Calculated properties

Calculations on PtZn2 in Cmcm with r2SCAN yield a Pt 5d PDOS per atom integrated over occupied states of 9.4, a centroid of the occupied Pt 5d PDOS (E_F = 0) of -3.55 eV, a Zn 3d PDOS per atom integrated over occupied states of 10 and a centroid of the occupied Zn 3d PDOS (E_F = 0) of -7.65 eV.